Simulation summary

- rhombohedral BaSrTe2 (space group R-3m, no. 166), +1.5% uniaxial strain along [11-20]: r2SCAN meta-GGA softest optical mode frequency at q = 0 (negative if unstable) 76.99 cm⁻¹, relative permittivity εr (electronic contribution, averaged over directions) 5.326, isotropically averaged refractive index n(λ → ∞) 2.308
- tetragonal Ga7As5Sb2 (space group I-4m2, no. 119): r2SCAN meta-GGA softest optical mode frequency at q = 0 (negative if unstable) 43.83 cm⁻¹, average κL at 300 K 20.77 W m⁻¹ K⁻¹, lattice contribution to the thermal conductivity normal to the c axis at 300 K 24.21 W m⁻¹ K⁻¹, average lattice thermal conductivity of the isotopically pure crystal at 300 K 21.19 W m⁻¹ K⁻¹